Computed values

[RPBE//rev-vdW-DF2] reaction Ta((CH3)3CN)(N(CH3)2)(NH)* → Ta((CH3)3CN)(NH)* + N(CH3)2* on N-terminated ε-TaN(10-11) (remark: the saddle has no imaginary mode on a rigid slab; the barrier may be too low, as DFT didn't follow the whole path): energy barrier for the surface reaction from the adsorbed initial state = 1.21 eV
[rev-vdW-DF2] MoCl4(ads) → MoCl3(ads) + Cl(ads) on the Mo(110) surface (remark: this method missed its lab check; the barrier may be too low, as DFT didn't follow the whole path; it probably has a faster way to split; the top lies below the separated reactants or products): energy barrier for the surface reaction from the adsorbed initial state = 0.17 eV, transition-state energy relative to the gas-phase reactant = -5.58 eV
[rev-vdW-DF2] SiOC(CH3)(CHC(CH3)(O))* → acac* + Si* on the Rh(111) surface, acac: acetylacetonate (remark: this method missed its lab check): energy barrier for the surface reaction from the adsorbed initial state = 0.75 eV
[optB88-vdW//rev-vdW-DF2] breakdown of CHCCHC(C)CHC already adsorbed on ruthenium (10-11) into CCHC(C)CHC* and CH* (remark: the same calculation in rev-vdW-DF2 missed its lab check): energy barrier for the surface reaction from the adsorbed initial state = 0.65 eV
[r2SCAN+rVV10//rev-vdW-DF2] the reaction CH3NH2* → CH2NH2* + H* on Si-terminated C49-TiSi2(021) (axes a < c < b) (remark: the same calculation in rev-vdW-DF2 missed its lab check): energy barrier for the surface reaction from the adsorbed initial state = 1.20 eV, transition-state energy relative to the gas-phase reactant = 0.08 eV
[optB88-vdW//rev-vdW-DF2] Al(C2H5)3Cl* fragmentation step giving Al(C2H5)2Cl* + C2H5* on an Al3Sc(111) slab with an Al/Sc mixed termination (remark: the same calculation in rev-vdW-DF2 missed its lab check): energy barrier for the surface reaction from the adsorbed initial state = 0.49 eV
[rev-vdW-DF2] reaction CHOH* → CH* + OH* on Ru/Si-terminated CsCl-type RuSi(110) (remark: this method missed its lab check): energy barrier for the surface reaction from the adsorbed initial state = 0.77 eV
[rev-vdW-DF2] reaction CoCp(CO)2* → Co(cyclo[CCHCHCHCH])(CO)2* + H* on Si-terminated CoSi2(111) precovered with 16.1 Si per nm², cell cross-section 1.49 nm^2 (remark: this method missed its lab check on clean surfaces' barriers; the barrier may be too high, as the path starts above the reactants' lowest state; the barrier may be too low, as DFT didn't follow the whole path): energy barrier for the surface reaction from the adsorbed initial state = 0.91 eV, transition-state energy relative to the gas-phase reactant = 0.05 eV